Compound	Space group	Case	Functional	Remark	Highest optical phonon frequency at Γ [cm⁻¹]
trigonal LaPtSbO₆	P312, No. 149	-	LDA	without LO-TO splitting	679
trigonal AlSnTe₃	P3̄1m, No. 162	-2% biaxial strain in the (0001) plane	LDA	without LO-TO splitting	296
rhombohedral LiSnAs	R3̄m, No. 166	-1% biaxial strain in the (10-10) plane	SOGGA	without LO-TO splitting	347
MnFeGa2	Fm-3m	on the lattice of MnFeAl2	PET-OMat-S (machine-learned potential)	without LO-TO splitting	262
Ga4B3Sb7	R3m	-	PBEsol	without LO-TO splitting	550
trigonal SrLaAu₂P₂	P3̄m1, No. 164	-1.2% uniaxial strain along [11-20]	PBEsol	without LO-TO splitting	268
trigonal Pb₃Hf₂ZrO₉	P3m1, No. 156	-	PBEsol	without LO-TO splitting	781
tetragonal ordered NbW₀.₂₅Mo₀.₇₅	P4/mmm, No. 123	-	PET-MAD-S 1.6 (machine-learned potential)	without LO-TO splitting	226
tetragonal Ba₂SrSnO	P4/mmm, No. 123	-	r²SCAN	without LO-TO splitting	209
tetragonal Hf₃Pt₃Ge₂C	I4̄m2, No. 119	-	PBEsol	without LO-TO splitting	244
chalcopyrite CuBSe2	I-42d	-4.5% biaxial strain in the (100) plane	vdW-DF-cx	without LO-TO splitting	615
W	Pm-3n	+1% uniaxial strain along [110], other dimensions held	PBEsol	without LO-TO splitting	251